First-principles data

RPBE on rescaled r²SCAN geometries predicts that cleavage fracture on a (111) plane decorated with Rh_Cu substitutional defects in Cu (copper) (space group Fm-3m) (Rh coverage 4.52 atoms nm⁻² or 1 per 4 primitive 1×1 cells, no net cell charge, cleavage through a 2.06 Å interlayer gap) (remark: not checked against measurements) has a change in the rigid work of separation per Rh atom (from the pure crystal's) of 0.23 eV, a peak traction (in rigid separation, estimated at r2SCAN's peak opening) of 19.2 GPa and a relative change in the peak traction (from the pure crystal's, estimated at r2SCAN's peak opening) of 10.7 %.